Relaxed structures from a DFT study of Ni on Mo's site beside a vacancy of S in free-standing monolayer 2H-MoS2

They can include metastable forms and reference structures, such as a clean host or a free molecule. Learned potentials proposed many of the starting structures, and made any amorphous part.

A slab (Mo35NiS71, charge -1, net moment 3 μB), relaxed in r2SCAN+rVV10:
107
Lattice="19.0338 0 0 -9.5169 16.4837 0 0 0 19" pbc="T T F"
S 3.174 1.836 7.936
S 15.863 1.832 7.937
S -1.605 4.6 7.929
S 1.606 4.599 7.929
S -7.871 15.518 7.88
S 7.86 15.509 7.875
S 6.345 1.844 7.985
S 9.517 1.839 8.003
S 12.689 1.843 7.985
S 4.762 4.587 7.996
S 7.931 4.584 8.012
S 11.103 4.584 8.012
S 14.272 4.585 7.996
S -3.177 7.33 7.995
S -0.001 7.344 7.975
S 3.176 7.33 7.995
S 6.344 7.326 8.011
S 9.517 7.324 8.017
S 12.689 7.326 8.011
S -4.756 10.066 8
S -1.587 10.075 7.993
S 1.584 10.075 7.993
S 4.752 10.064 8
S 7.927 10.064 8.002
S 11.105 10.064 8.002
S -6.328 12.797 7.971
S -3.163 12.812 7.987
S -0.002 12.819 7.991
S 3.159 12.811 7.986
S 6.321 12.792 7.969
S 9.516 12.802 7.963
S -4.731 15.556 7.956
S -1.579 15.569 7.987
S 1.577 15.568 7.988
S 4.727 15.554 7.957
S 0.001 1.695 8.12
Ni 9.502 16.254 9.331
Mo -1.546 2.802 9.434
Mo 1.55 2.8 9.434
Mo 3.181 0.002 9.471
Mo 6.345 0.003 9.531
Mo 9.516 0.001 9.549
Mo 12.687 0.002 9.532
Mo 4.742 2.749 9.53
Mo 14.293 2.747 9.53
Mo -3.159 5.492 9.543
Mo 0 5.49 9.506
Mo 3.159 5.493 9.544
Mo -1.586 8.242 9.544
Mo 1.584 8.242 9.544
Mo -0.002 10.989 9.549
Mo 9.516 10.992 9.546
Mo -7.924 13.73 9.496
Mo -4.754 13.734 9.528
Mo -1.586 13.737 9.545
Mo 1.583 13.736 9.545
Mo 4.749 13.731 9.528
Mo 7.917 13.724 9.495
Mo 6.336 16.477 9.472
Mo 7.925 2.747 9.558
Mo 11.109 2.747 9.558
Mo 6.338 5.495 9.564
Mo 9.517 5.494 9.571
Mo 12.696 5.494 9.564
Mo -4.754 8.24 9.561
Mo 4.751 8.239 9.561
Mo 7.928 8.242 9.568
Mo 11.105 8.242 9.568
Mo -6.339 10.988 9.551
Mo -3.17 10.988 9.551
Mo 3.166 10.988 9.551
Mo 6.335 10.986 9.55
S 3.068 1.836 11.032
S 15.969 1.833 11.03
S 7.967 15.64 10.974
S -7.974 15.652 10.972
S 6.317 1.827 11.096
S 9.517 1.829 11.11
S 12.717 1.827 11.096
S -1.533 4.538 11.074
S 1.534 4.537 11.074
S 4.736 4.566 11.101
S 7.923 4.573 11.12
S 11.111 4.573 11.12
S 14.298 4.564 11.1
S -3.159 7.315 11.108
S -0.001 7.307 11.084
S 3.157 7.315 11.108
S 6.337 7.326 11.121
S 9.517 7.328 11.125
S 12.696 7.325 11.121
S -4.755 10.078 11.112
S -1.585 10.07 11.105
S 1.581 10.07 11.105
S 4.752 10.077 11.112
S 7.93 10.087 11.11
S 11.102 10.087 11.111
S -6.356 12.843 11.083
S -3.177 12.827 11.099
S -0.002 12.823 11.103
S 3.173 12.826 11.099
S 6.35 12.838 11.084
S 9.515 12.858 11.067
S -4.78 15.582 11.062
S -1.595 15.571 11.098
S 1.593 15.571 11.098
S 4.777 15.579 11.062

A slab (Mo35NiS71, charge -1, net moment 3 μB), relaxed in r2SCAN+rVV10:
107
Lattice="19.0338 0 0 -9.5169 16.4837 0 0 0 19" pbc="T T F"
S 15.872 1.836 7.927
S 3.184 1.859 7.922
S -1.587 4.648 7.903
S 1.609 4.595 7.939
S -6.322 12.793 7.937
S 6.306 12.776 7.941
S 9.515 12.776 7.936
S -7.907 15.531 7.895
S 4.713 15.54 7.931
S 7.883 15.509 7.902
S -4.728 15.558 7.921
S 6.348 1.845 7.971
S 9.517 1.836 7.984
S 12.686 1.834 7.969
S 4.764 4.596 7.985
S 7.933 4.582 7.993
S 11.106 4.578 7.991
S 14.279 4.587 7.976
S -3.175 7.349 7.972
S 3.175 7.334 7.983
S 6.344 7.323 7.994
S 9.518 7.318 7.994
S 12.692 7.323 7.986
S 0.008 7.352 7.971
S -4.754 10.071 7.976
S -1.585 10.082 7.975
S 1.582 10.078 7.979
S 4.747 10.059 7.984
S 7.923 10.053 7.98
S 11.109 10.055 7.976
S -3.163 12.817 7.966
S -0.004 12.821 7.974
S 3.151 12.807 7.971
S -1.58 15.57 7.969
S 1.573 15.567 7.973
S -0.008 1.646 8.255
Ni 9.494 15.974 9.326
Mo 3.217 0.03 9.443
Mo -1.587 2.884 9.441
Mo 9.513 0 9.533
Mo 7.929 2.746 9.54
Mo 11.11 2.742 9.538
Mo 14.289 2.743 9.507
Mo 1.592 2.799 9.451
Mo 4.751 2.756 9.518
Mo -3.161 5.516 9.522
Mo 0.005 5.504 9.506
Mo 3.164 5.507 9.539
Mo 6.345 5.496 9.548
Mo 9.521 5.49 9.549
Mo 12.699 5.493 9.54
Mo -4.755 8.248 9.537
Mo 4.753 8.239 9.547
Mo 7.93 8.236 9.546
Mo 11.109 8.236 9.542
Mo -1.586 8.254 9.529
Mo 1.589 8.252 9.536
Mo -6.338 10.989 9.525
Mo -3.171 10.993 9.53
Mo -0.003 10.995 9.535
Mo 3.164 10.986 9.537
Mo 6.332 10.978 9.531
Mo 9.517 10.976 9.52
Mo -7.91 13.702 9.468
Mo -4.761 13.739 9.504
Mo -1.588 13.741 9.527
Mo 1.578 13.736 9.53
Mo 4.744 13.723 9.512
Mo 7.898 13.681 9.472
Mo -3.175 16.482 9.513
Mo 3.167 16.478 9.519
Mo 6.289 16.457 9.464
S 7.999 15.634 10.91
S -8.023 15.671 10.892
S 3.098 1.839 11.035
S 15.966 1.824 11.009
S 9.518 12.832 11.041
S -4.787 15.58 11.049
S 6.327 1.825 11.079
S 9.519 1.828 11.093
S 12.716 1.825 11.078
S -1.549 4.59 11.085
S 1.552 4.555 11.073
S 4.746 4.574 11.088
S 7.93 4.572 11.102
S 11.115 4.571 11.097
S 14.3 4.566 11.076
S -3.165 7.333 11.088
S 0.001 7.326 11.076
S 3.162 7.327 11.101
S 6.343 7.325 11.105
S 9.522 7.324 11.102
S 12.698 7.323 11.097
S -4.757 10.083 11.089
S -1.589 10.08 11.089
S 1.579 10.079 11.094
S 4.752 10.075 11.097
S 7.931 10.078 11.088
S 11.106 10.079 11.085
S -6.353 12.841 11.064
S -3.183 12.833 11.075
S -0.007 12.827 11.088
S 3.167 12.823 11.084
S 6.341 12.825 11.071
S -1.599 15.572 11.082
S 1.586 15.569 11.084
S 4.761 15.557 11.066

A slab (Mo35NiS71, charge -1, net moment 5 μB), relaxed in r2SCAN+rVV10:
107
Lattice="19.0338 0 0 -9.5169 16.4837 0 0 0 19" pbc="T T F"
S 3.189 1.83 7.915
S 15.841 1.831 7.917
S -1.591 4.66 7.913
S 1.588 4.66 7.912
S -6.318 12.787 7.942
S 6.316 12.787 7.942
S 9.516 12.777 7.938
S -7.897 15.52 7.906
S -4.721 15.543 7.932
S 4.721 15.545 7.935
S 7.894 15.519 7.907
S 6.355 1.831 7.964
S 9.516 1.831 7.978
S 12.676 1.832 7.966
S 4.759 4.589 7.972
S 7.931 4.576 7.982
S 11.101 4.576 7.982
S 14.272 4.589 7.974
S 6.342 7.324 7.981
S 9.516 7.318 7.984
S 12.689 7.324 7.982
S -3.179 7.353 7.971
S -0.001 7.358 7.976
S 3.177 7.353 7.97
S -4.753 10.07 7.976
S -1.584 10.084 7.977
S 1.582 10.084 7.977
S 4.751 10.07 7.976
S 7.923 10.055 7.974
S 11.109 10.055 7.974
S -3.157 12.811 7.969
S -0.001 12.822 7.975
S 3.156 12.812 7.969
S -1.577 15.565 7.971
S 1.576 15.566 7.972
S -0.003 1.682 8.311
Ni 9.515 15.988 9.335
Mo 1.659 2.866 9.443
Mo 17.369 2.866 9.447
Mo 9.516 -0.001 9.532
Mo 4.759 2.74 9.507
Mo 7.929 2.741 9.533
Mo 11.102 2.742 9.534
Mo 14.271 2.74 9.51
Mo -3.172 5.525 9.519
Mo -0.001 5.517 9.513
Mo 3.17 5.524 9.518
Mo 6.342 5.492 9.533
Mo 9.516 5.489 9.539
Mo 12.689 5.493 9.534
Mo -4.759 8.248 9.536
Mo 4.757 8.248 9.536
Mo 7.928 8.235 9.536
Mo 11.104 8.235 9.537
Mo -1.59 8.26 9.533
Mo 1.588 8.26 9.533
Mo -6.338 10.984 9.526
Mo -3.169 10.991 9.533
Mo -0.001 10.997 9.536
Mo 3.168 10.991 9.533
Mo 6.336 10.983 9.526
Mo 9.516 10.974 9.518
Mo -4.751 13.726 9.51
Mo -1.583 13.737 9.53
Mo 1.582 13.737 9.53
Mo 4.749 13.726 9.511
Mo 7.907 13.689 9.475
Mo 11.125 13.689 9.475
Mo -6.292 16.465 9.47
Mo -3.168 16.479 9.518
Mo 3.167 16.48 9.519
Mo 6.293 16.467 9.472
S -8.013 15.647 10.913
S 8.012 15.645 10.915
S 3.107 1.813 11.031
S 15.923 1.814 11.036
S 9.516 12.824 11.045
S 6.329 1.826 11.078
S 9.515 1.828 11.09
S 12.701 1.826 11.08
S -1.577 4.588 11.079
S 1.575 4.587 11.077
S 4.744 4.57 11.07
S 7.925 4.572 11.09
S 11.106 4.572 11.091
S 14.287 4.571 11.072
S -3.173 7.338 11.09
S -0.001 7.338 11.08
S 3.171 7.337 11.089
S 6.341 7.322 11.092
S 9.516 7.322 11.093
S 12.691 7.322 11.092
S -4.758 10.079 11.091
S -1.586 10.083 11.094
S 1.585 10.083 11.094
S 4.756 10.079 11.091
S 7.929 10.073 11.083
S 11.103 10.073 11.083
S -6.349 12.829 11.069
S -3.174 12.824 11.082
S -0.001 12.827 11.091
S 3.173 12.825 11.083
S 6.347 12.829 11.07
S -4.764 15.557 11.065
S -1.59 15.57 11.084
S 1.589 15.57 11.085
S 4.763 15.557 11.065

A slab (Mo35NiS71, charge -1, net moment 1 μB), relaxed in HSE06:
107
Lattice="18.902 0 0 -9.451 16.3696 0 0 0 19" pbc="T T F"
S 3.183 1.841 7.92
S 15.719 1.841 7.919
S -1.604 4.56 7.933
S 1.604 4.56 7.934
S -6.264 12.691 7.943
S 6.264 12.69 7.943
S -7.835 15.405 7.91
S -4.69 15.446 7.93
S 4.69 15.445 7.929
S 7.835 15.405 7.91
S 6.31 1.833 7.97
S 9.451 1.826 7.981
S 12.592 1.833 7.969
S 4.735 4.569 7.983
S 7.878 4.555 7.993
S 11.023 4.555 7.993
S 14.167 4.569 7.982
S -3.152 7.283 7.981
S 0 7.276 7.974
S 3.152 7.283 7.982
S 6.3 7.278 7.995
S 9.451 7.275 7.999
S 12.601 7.278 7.994
S -4.715 9.99 7.983
S -1.572 9.999 7.978
S 1.571 9.999 7.979
S 4.714 9.99 7.983
S 7.869 9.989 7.986
S 11.032 9.989 7.986
S -3.136 12.72 7.97
S 0 12.726 7.973
S 3.135 12.72 7.969
S 9.451 12.695 7.956
S -1.565 15.459 7.967
S 1.564 15.458 7.966
S 0 1.604 8.336
Mo 3.206 0.041 9.443
Mo 15.696 0.04 9.441
Mo 1.603 2.772 9.44
Mo 17.299 2.772 9.438
Ni 9.451 15.787 9.356
Mo 9.451 0 9.521
Mo 4.726 2.743 9.511
Mo 7.876 2.73 9.53
Mo 11.026 2.73 9.53
Mo 14.176 2.743 9.509
Mo 0 5.44 9.503
Mo -3.147 5.469 9.529
Mo 3.146 5.47 9.529
Mo 6.302 5.462 9.54
Mo 9.451 5.457 9.544
Mo 12.6 5.462 9.539
Mo -4.719 8.183 9.539
Mo -1.574 8.183 9.526
Mo 1.574 8.183 9.527
Mo 4.719 8.183 9.539
Mo 7.872 8.184 9.542
Mo 11.029 8.184 9.542
Mo -6.285 10.905 9.526
Mo -3.143 10.908 9.527
Mo 0 10.911 9.526
Mo 3.142 10.908 9.527
Mo 6.285 10.905 9.526
Mo 9.451 10.902 9.522
Mo -7.828 13.589 9.476
Mo -4.718 13.635 9.502
Mo -1.57 13.641 9.518
Mo 1.57 13.641 9.518
Mo 4.717 13.635 9.501
Mo 7.828 13.589 9.475
Mo -3.145 16.366 9.505
Mo 3.145 16.366 9.504
S -7.93 15.531 10.906
S 7.929 15.531 10.906
S 3.104 1.821 11.025
S 15.797 1.821 11.023
S 9.451 12.747 11.031
S -4.742 15.472 11.034
S 4.742 15.472 11.033
S 6.29 1.813 11.061
S 9.451 1.815 11.075
S 12.612 1.813 11.06
S -1.552 4.514 11.053
S 1.551 4.515 11.054
S 4.717 4.548 11.073
S 7.873 4.543 11.086
S 11.029 4.542 11.086
S 14.185 4.547 11.072
S -3.14 7.274 11.084
S 0 7.252 11.061
S 3.14 7.274 11.085
S 6.296 7.277 11.09
S 9.451 7.277 11.09
S 12.606 7.277 11.09
S -4.715 10.005 11.081
S -1.57 10 11.076
S 1.57 10 11.076
S 4.715 10.005 11.081
S 7.872 10.011 11.078
S 11.03 10.011 11.078
S -6.288 12.736 11.063
S -3.15 12.738 11.063
S 0 12.734 11.069
S 3.149 12.738 11.063
S 6.288 12.736 11.063
S -1.58 15.462 11.064
S 1.58 15.462 11.063

A slab (Mo35NiS71, charge -1, net moment 3 μB), relaxed in HSE06:
107
Lattice="18.902 0 0 -9.451 16.3696 0 0 0 19" pbc="T T F"
S 3.175 1.839 7.923
S 15.748 1.815 7.926
S -1.577 4.629 7.903
S 1.604 4.572 7.942
S -7.852 15.423 7.908
S -4.691 15.445 7.931
S 4.679 15.428 7.943
S 7.828 15.403 7.916
S 6.31 1.829 7.975
S 9.452 1.821 7.99
S 12.593 1.817 7.974
S 11.028 4.547 7.996
S 4.735 4.565 7.989
S 7.879 4.551 7.999
S 14.177 4.557 7.979
S -3.154 7.301 7.979
S 0.009 7.301 7.981
S 3.155 7.285 7.992
S 6.301 7.275 8.002
S 9.452 7.27 8.002
S 12.604 7.274 7.993
S -4.72 10.002 7.986
S -1.573 10.012 7.985
S 1.573 10.007 7.99
S 4.715 9.989 7.995
S 7.869 9.984 7.992
S 11.033 9.987 7.988
S -6.278 12.704 7.95
S -3.14 12.726 7.978
S -0.002 12.73 7.986
S 3.131 12.716 7.983
S 6.264 12.687 7.955
S 9.451 12.689 7.953
S -1.566 15.458 7.977
S 1.562 15.455 7.982
S -0.006 1.678 8.207
Ni 9.432 15.874 9.339
Mo 3.201 0.028 9.446
Mo 1.593 2.776 9.437
Mo -1.596 2.861 9.424
Mo 9.448 -0.001 9.533
Mo 4.724 2.736 9.513
Mo 7.877 2.727 9.537
Mo 11.031 2.723 9.536
Mo 14.183 2.724 9.502
Mo -3.141 5.48 9.516
Mo 0.007 5.464 9.505
Mo 3.146 5.469 9.536
Mo 6.303 5.458 9.546
Mo 9.455 5.452 9.547
Mo 12.609 5.455 9.537
Mo -4.723 8.191 9.538
Mo -1.575 8.196 9.531
Mo 1.579 8.194 9.538
Mo 4.722 8.181 9.549
Mo 7.876 8.179 9.548
Mo 11.032 8.179 9.543
Mo -6.292 10.912 9.529
Mo -3.148 10.915 9.533
Mo -0.002 10.916 9.538
Mo 3.143 10.908 9.541
Mo 6.288 10.901 9.535
Mo 9.452 10.898 9.525
Mo -7.853 13.604 9.476
Mo -4.725 13.641 9.507
Mo -1.575 13.643 9.529
Mo 1.568 13.639 9.533
Mo 4.711 13.626 9.517
Mo 7.844 13.583 9.48
Mo 6.244 16.342 9.468
Mo -3.148 16.366 9.512
Mo 3.143 16.363 9.52
S 7.939 15.521 10.917
S -7.96 15.56 10.897
S 3.089 1.828 11.024
S 15.842 1.815 10.997
S 9.454 12.741 11.04
S -4.748 15.472 11.044
S 6.287 1.812 11.067
S 9.453 1.815 11.083
S 12.625 1.814 11.068
S 1.546 4.519 11.057
S 4.717 4.541 11.077
S 7.877 4.54 11.092
S 11.038 4.539 11.087
S 14.199 4.535 11.062
S -1.544 4.555 11.067
S -3.144 7.28 11.079
S 0.002 7.271 11.068
S 3.143 7.273 11.094
S 6.3 7.273 11.097
S 9.457 7.272 11.094
S 12.61 7.271 11.088
S -4.723 10.011 11.084
S -1.577 10.007 11.084
S 1.569 10.006 11.09
S 4.719 10.002 11.092
S 7.877 10.006 11.084
S 11.031 10.007 11.08
S -6.305 12.749 11.062
S -3.159 12.742 11.071
S -0.006 12.736 11.083
S 3.146 12.732 11.08
S 6.296 12.733 11.07
S 4.726 15.449 11.062
S -1.585 15.463 11.074
S 1.574 15.461 11.077

A slab (Mo35NiS71, charge -1, net moment 3 μB), relaxed in HSE06:
107
Lattice="18.902 0 0 -9.451 16.3696 0 0 0 19" pbc="T T F"
S -1.598 4.586 7.942
S 1.601 4.586 7.942
S -7.782 15.396 7.876
S 7.772 15.389 7.872
S 3.154 1.819 7.956
S 6.304 1.831 8.001
S 9.452 1.826 8.02
S 12.6 1.83 8.001
S 15.753 1.816 7.955
S 4.73 4.557 8.013
S 7.877 4.553 8.03
S 11.027 4.553 8.03
S 14.174 4.555 8.013
S -3.156 7.284 8.015
S 0.001 7.305 7.992
S 3.157 7.285 8.015
S 6.301 7.276 8.031
S 9.452 7.273 8.035
S 12.602 7.275 8.03
S -4.72 9.995 8.02
S -1.575 10.009 8.013
S 1.574 10.009 8.012
S 4.719 9.994 8.02
S 7.872 9.99 8.021
S 11.031 9.991 8.021
S -6.28 12.701 7.989
S -3.138 12.722 8.005
S -0.001 12.73 8.011
S 3.136 12.72 8.005
S 6.277 12.697 7.989
S 9.451 12.703 7.978
S -4.685 15.442 7.973
S 4.683 15.44 7.973
S -1.565 15.46 8.006
S 1.564 15.459 8.006
S 0.003 1.713 8.128
Ni 9.439 16.096 9.309
Mo -1.532 2.807 9.436
Mo 1.539 2.808 9.437
Mo 6.305 0.003 9.541
Mo 12.596 0.002 9.541
Mo 4.712 2.732 9.536
Mo 14.193 2.73 9.536
Mo 0.002 5.464 9.513
Mo -4.717 13.637 9.538
Mo 4.714 13.635 9.538
Mo 7.869 13.62 9.501
Mo 11.03 13.624 9.502
Mo -6.282 16.357 9.477
Mo 6.283 16.35 9.477
Mo 9.451 0.002 9.559
Mo 7.871 2.729 9.566
Mo 11.033 2.728 9.566
Mo -3.139 5.459 9.555
Mo 3.14 5.461 9.555
Mo 6.295 5.457 9.574
Mo 9.452 5.455 9.581
Mo 12.609 5.456 9.574
Mo -4.72 8.184 9.573
Mo -1.574 8.189 9.556
Mo 1.575 8.19 9.556
Mo 4.721 8.183 9.574
Mo 7.875 8.182 9.579
Mo 11.029 8.182 9.579
Mo -6.293 10.908 9.562
Mo -3.146 10.913 9.564
Mo 0 10.915 9.561
Mo 3.145 10.912 9.564
Mo 6.292 10.906 9.562
Mo 9.451 10.911 9.556
Mo -1.573 13.641 9.557
Mo 1.572 13.641 9.557
S 3.048 1.824 11.024
S 15.859 1.821 11.022
S -7.9 15.537 10.974
S 7.891 15.526 10.978
S 6.274 1.816 11.096
S 9.452 1.817 11.111
S 12.63 1.815 11.096
S -1.52 4.518 11.078
S 1.523 4.52 11.079
S 4.705 4.533 11.102
S 7.87 4.541 11.122
S 11.035 4.541 11.121
S 14.2 4.531 11.101
S -3.136 7.268 11.112
S 0.001 7.262 11.087
S 3.137 7.268 11.112
S 6.294 7.274 11.125
S 9.452 7.276 11.128
S 12.609 7.273 11.124
S -4.721 10.008 11.116
S -1.573 10.003 11.109
S 1.572 10.003 11.11
S 4.72 10.007 11.117
S 7.876 10.014 11.114
S 11.027 10.014 11.114
S -3.154 12.738 11.103
S -0.001 12.735 11.107
S 3.152 12.737 11.103
S 6.309 12.747 11.084
S -6.312 12.75 11.083
S 9.451 12.763 11.069
S -4.739 15.472 11.064
S -1.582 15.464 11.1
S 1.581 15.464 11.1
S 4.737 15.47 11.064

A slab (Mo35NiS71, charge -1, net moment 5 μB), relaxed in HSE06:
107
Lattice="18.902 0 0 -9.451 16.3696 0 0 0 19" pbc="T T F"
S 3.178 1.813 7.915
S 15.723 1.813 7.915
S -1.581 4.639 7.91
S 1.581 4.639 7.91
S -7.84 15.411 7.917
S -4.684 15.43 7.943
S 4.684 15.431 7.943
S 7.84 15.411 7.917
S 6.317 1.815 7.971
S 9.451 1.815 7.986
S 12.585 1.815 7.971
S 7.878 4.544 7.99
S 11.023 4.544 7.989
S 4.731 4.559 7.977
S 14.171 4.559 7.977
S -3.157 7.306 7.979
S 0 7.311 7.984
S 3.156 7.306 7.979
S 6.3 7.274 7.991
S 9.451 7.268 7.994
S 12.601 7.274 7.991
S -4.718 10 7.988
S -1.572 10.014 7.989
S 1.572 10.014 7.989
S 4.718 10 7.988
S 7.869 9.985 7.986
S 11.033 9.985 7.986
S -6.272 12.695 7.954
S -3.134 12.72 7.982
S 0 12.73 7.989
S 3.134 12.72 7.982
S 6.272 12.695 7.954
S 9.451 12.686 7.951
S -1.564 15.453 7.982
S 1.564 15.454 7.982
S 0 1.709 8.234
Ni 9.451 15.888 9.341
Mo 1.65 2.843 9.421
Mo 17.25 2.843 9.422
Mo 4.731 2.721 9.503
Mo 7.876 2.722 9.532
Mo 11.025 2.722 9.532
Mo 14.17 2.721 9.503
Mo 9.451 5.45 9.539
Mo -3.151 5.486 9.513
Mo 0 5.48 9.508
Mo 3.15 5.486 9.514
Mo 6.3 5.454 9.533
Mo 12.601 5.454 9.532
Mo -4.726 8.19 9.538
Mo -1.579 8.202 9.535
Mo 1.578 8.202 9.535
Mo 4.726 8.19 9.538
Mo 7.874 8.176 9.539
Mo 11.028 8.176 9.539
Mo -6.292 10.905 9.53
Mo -3.146 10.913 9.538
Mo 0 10.919 9.541
Mo 3.146 10.913 9.538
Mo 6.292 10.905 9.53
Mo 9.451 10.894 9.522
Mo -4.716 13.629 9.515
Mo -1.572 13.64 9.535
Mo 1.571 13.64 9.535
Mo 4.716 13.629 9.515
Mo 7.853 13.589 9.48
Mo 11.048 13.589 9.48
Mo -6.245 16.349 9.469
Mo 6.246 16.349 9.469
Mo -3.143 16.363 9.519
Mo 0 16.366 9.534
Mo 3.143 16.363 9.519
S -7.952 15.531 10.915
S 7.952 15.531 10.915
S 3.09 1.806 11.013
S 15.81 1.806 11.014
S 9.451 12.732 11.041
S 6.287 1.814 11.068
S 9.451 1.815 11.082
S 12.614 1.814 11.068
S -1.565 4.55 11.058
S 1.565 4.55 11.058
S 4.712 4.537 11.058
S 7.871 4.539 11.082
S 11.031 4.539 11.082
S 14.19 4.537 11.058
S -3.15 7.282 11.082
S 0 7.283 11.072
S 3.149 7.281 11.082
S 6.298 7.268 11.085
S 9.451 7.269 11.087
S 12.604 7.268 11.085
S -4.724 10.006 11.087
S -1.575 10.01 11.09
S 1.574 10.01 11.09
S 4.724 10.006 11.087
S 7.875 10.001 11.078
S 11.027 10.001 11.078
S -6.303 12.736 11.066
S -3.152 12.734 11.079
S 0 12.737 11.088
S 3.151 12.734 11.079
S 6.303 12.737 11.066
S -4.729 15.449 11.06
S 4.729 15.449 11.059
S -1.578 15.461 11.079
S 1.578 15.461 11.079

A slab (Mo35NiS71, charge -1, net moment 1 μB), relaxed in HSE06:
107
Lattice="18.902 0 0 -9.451 16.3696 0 0 0 19" pbc="T T F"
S 3.202 1.838 7.945
S 15.701 1.837 7.944
S -7.746 15.407 7.89
S 7.738 15.404 7.883
S 6.322 1.839 7.991
S 9.451 1.832 8.005
S 12.58 1.839 7.991
S -1.598 4.527 7.978
S 1.6 4.527 7.978
S 4.74 4.574 8.009
S 7.881 4.569 8.017
S 11.021 4.57 8.017
S 14.162 4.574 8.009
S -3.151 7.27 8.015
S 0 7.253 8.011
S 3.151 7.27 8.016
S 6.305 7.292 8.022
S 9.451 7.296 8.025
S 12.598 7.292 8.022
S -4.715 9.993 8.014
S -1.57 9.986 8.01
S 1.57 9.986 8.01
S 4.714 9.993 8.013
S 7.876 10.02 8.012
S 11.027 10.02 8.012
S -6.254 12.705 7.978
S -3.126 12.713 7.995
S 0 12.715 8
S 3.125 12.713 7.994
S 6.253 12.704 7.977
S 9.451 12.764 7.984
S -4.655 15.448 7.954
S 4.654 15.447 7.954
S -1.554 15.454 7.988
S 1.554 15.454 7.988
S 0.001 1.573 8.283
Ni 9.448 15.928 9.329
Mo 3.237 0.039 9.469
Mo 6.329 0 9.527
Mo 9.451 0.002 9.544
Mo 12.573 0 9.527
Mo 15.664 0.037 9.467
Mo 1.609 2.721 9.473
Mo 4.742 2.747 9.535
Mo 14.161 2.746 9.535
Mo 17.295 2.721 9.471
Mo 0.001 5.415 9.542
Mo 9.451 10.95 9.545
Mo -4.698 13.638 9.528
Mo -1.565 13.637 9.544
Mo 1.565 13.636 9.544
Mo 4.697 13.638 9.527
Mo -7.807 13.67 9.497
Mo 7.806 13.668 9.496
Mo 7.882 2.741 9.553
Mo 11.021 2.741 9.553
Mo -3.146 5.451 9.56
Mo 3.147 5.452 9.56
Mo 6.307 5.474 9.566
Mo 9.451 5.475 9.569
Mo 12.596 5.474 9.566
Mo -4.719 8.184 9.568
Mo -1.573 8.169 9.56
Mo 1.573 8.169 9.56
Mo 4.72 8.184 9.568
Mo 7.877 8.208 9.569
Mo 11.026 8.208 9.569
Mo -6.287 10.918 9.554
Mo -3.139 10.905 9.556
Mo 0 10.901 9.556
Mo 3.138 10.905 9.556
Mo 6.287 10.917 9.553
S 9.451 12.824 11.041
S -7.844 15.539 10.974
S 7.846 15.536 10.97
S 3.132 1.822 11.055
S 6.304 1.819 11.086
S 9.451 1.821 11.098
S 12.599 1.819 11.086
S 15.772 1.821 11.053
S -1.552 4.479 11.082
S 1.553 4.48 11.083
S 4.728 4.549 11.101
S 14.175 4.548 11.1
S 7.878 4.555 11.111
S 11.025 4.555 11.111
S 0 7.235 11.095
S -3.142 7.261 11.113
S 3.142 7.262 11.113
S 6.303 7.291 11.117
S 9.451 7.297 11.117
S 12.6 7.291 11.117
S -4.717 10.009 11.108
S -1.57 9.99 11.106
S 1.57 9.991 11.106
S 4.717 10.009 11.108
S 7.882 10.043 11.103
S 11.021 10.043 11.104
S -3.14 12.734 11.092
S 0 12.727 11.097
S 3.14 12.734 11.092
S -6.283 12.756 11.08
S 6.282 12.755 11.08
S -4.705 15.475 11.059
S -1.569 15.46 11.09
S 1.569 15.46 11.09
S 4.705 15.475 11.058
